[DFT (PBE)] AsCuNa (space group P6_3/mmc), (11-20)-oriented surface, slab thickness = 4.1 Å: density of states within about 0.2 eV of the Fermi level = 0.916 states/eV per atom
[DFT (PBEsol)] IrPtNi2Si4 (space group Pm): density of states within about 0.4 eV of the Fermi level = 0.295 states/eV per atom
[rev-vdW-DF2] 2H-MoTe2, ultrathin sheet, 1-layer slab: mean distance to the nearest neighbour = 2.729 Å, height between the outermost atoms = 3.629 Å, lattice constant a = 3.529 Å
[r2SCAN meta-GGA] EuS (space group Fm-3m): density of states within about 0.2 eV of the Fermi level = 1.308 states/eV per atom, mean Fermi velocity = 0.940 10⁵ m/s, spin polarisation near the Fermi level = 92.43 %, largest spin moment on one atom = 6.501 μB
[DFT (PBE)] Al3As5Ga2 (space group R3m), (11-20)-oriented surface, slab thickness = 4.1 Å: computed smallest direct gap = 1.911 eV
[PET-MAD-S 1.6 (machine-learned potential)] Al2As3Ga4P3 (space group P1): longitudinal speed of sound in a polycrystal = 5.582 km/s, transverse speed of sound in a polycrystal = 3.237 km/s, elastic Debye temperature = 384.1 K
[DFT (PBEsol)] La2NiO6Zn (space group R-3), neutral Ni on the Zn site (Ni(Zn)), relative to the pure elements, supercell of 40 atoms (remark: doubtful): defect formation energy = 0.89 eV
[SevenNet-0 (machine-learned potential)] Hg2Mg (space group I4/mmm), (100)-oriented surface, slab thickness = 9.5 Å: surface energy = 0.27 J/m2
[HSE06@PBE] BiLiSeTe (space group Pmn2_1), (100)-oriented surface, slab thickness = 4.5 Å: computed smallest direct gap = 1.817 eV
[DFT (PBEsol)] Li (space group Fm-3m), (001)-oriented surface, slab thickness = 15.1 Å: mean distance to the nearest neighbour = 3.054 Å, distance between the film's outermost nuclei = 12.96 Å, shortest distance between two atoms = 3.053 Å
[HSE06@PBE] LuO8Ta2Y (space group C2): computed widest gap near the Fermi level = 5.938 eV, computed gap between filled and empty levels = 5.938 eV
[DFT-LDA] AgO3Ta (space group R-3c), (11-20)-oriented surface, slab thickness = 5.5 Å (remark: doubtful: it includes the strain energy of another functional's geometry): surface energy = 1.16 J/m2